DFT results

Q: What does HSE06 give for B4InP5 (R3m, No. 160)?
A: The formation energy is -0.23 eV/atom.

Task: estimate the PBEsol result for chalcopyrite silver aluminum sulfide.
Answer: formation energy -0.76 eV/atom

Task: estimate the r2SCAN result for Ga5AlSb6 (P3m1).
Answer: formation energy -0.24 eV/atom

Experimentally, MgH2 (P42/mnm) has a formation enthalpy of -75.3 kJ/mol, or -0.26 eV/atom (298.15 K).
Task: estimate the RPA@r²SCAN result for MgH2 (Pnma).
Answer: formation energy -0.18 eV/atom

Q: What does HSE06 give for AgGaSc (Imm2, No. 44)?
A: The formation energy is -0.49 eV/atom.

Task: estimate the optB86b-vdW result for ordered In0.8Ga0.2As0.2Sb0.8 (R3m, No. 160) (remark: doubtful: it includes the strain energy of another functional's geometry).
Answer: formation energy -0.07 eV/atom

Q: What does LDA give for Si6GeSn5 (P3m1) (remark: doubtful: it includes the strain energy of another functional's geometry)?
A: The formation energy is 0.14 eV/atom.

Q: What does PBEsol give for In2N5Sc2Y (R-3m, No. 166)?
A: The formation energy is -1.10 eV/atom.

Task: estimate the MS0 result for BaO6TeW (P3, No. 143).
Answer: formation energy -2.17 eV/atom

Q: What does r2SCAN give for Ba5OSSb2 (P4/mmm, No. 123)?
A: The formation energy is -1.87 eV/atom.

Task: estimate the r2SCAN result for Se4VZr (C2/m, No. 12) (remark: doubtful: it includes the strain energy of another functional's geometry).
Answer: formation energy -1.15 eV/atom

Q: What does r2SCAN give for GeLaRu (P4/nmm, No. 129)?
A: The formation energy is -0.75 eV/atom.

Q: What does TM give for AlMnNb (P6_3/mmc, No. 194)?
A: The formation energy is -0.20 eV/atom.

Task: estimate the r2SCAN result for ordered Sr2.5Ca0.5Ga2As4 (C2, No. 5).
Answer: formation energy -1.07 eV/atom

Task: estimate the rVV10 result for AuInPt (Imma, No. 74) (remark: doubtful: it includes the strain energy of another functional's geometry).
Answer: formation energy -0.21 eV/atom

Task: estimate the AM05 result for F6LiRhSr (P312, No. 149).
Answer: formation energy -2.74 eV/atom